Calculated properties

formula	space group	theory	remark	highest Γ-point phonon frequency [cm⁻¹]
LiZrRhPb	No. 216	PET-OMat-S (machine-learned potential)	without LO-TO splitting	351
Pd₄AgSn	No. 12	DFT (PBEsol)	without LO-TO splitting	208
Mg₂Cd₃S₃Te₂	No. 160	SevenNet-l3i5 (machine-learned potential)	without LO-TO splitting	324
Pb6Se5	C2/m	MACE-MPA-0 (machine-learned potential)	without LO-TO splitting	134
ZrSn2S4Se2	C2/m	PET-MAD-S 1.6+D3(BJ) (machine-learned potential)	without LO-TO splitting	327
NbAu	No. 67	SevenNet-l3i5 (machine-learned potential)	doubtful: it relaxed to a cell whose proportions differ from the given one's by over 8%; without LO-TO splitting	195
Hf₂RuRh	No. 123	DFT (PBEsol)	without LO-TO splitting	188
Cu₂InAlTe₄	No. 82	DFT (PBEsol)	without LO-TO splitting	296